Computed values

Compound & System & Method & Remark & net Ru GPC at 300 °C [atoms/nm²] \\
\hline
Ru thermal ALD on Ru(10$\bar{1}$1) with Ru(Me-amd)2(CO)$_2$ as the precursor and NH$_3$ as the co-reactant & doses: 10 Pa for 2 s then 100 Pa for 10 s, with 5 s purges, Me-amd: N,N'-dimethylacetamidinate & a mean-field microkinetic model on optB88-vdW//rev-vdW-DF2 (worse than guessing on published processes) & this model missed its lab check; the precursor already loosens a ligand as it lands; the model has no sink for the precursor's carbon, so any that stays limits growth; self-limited growth, with solid C favoured & 0.20 \\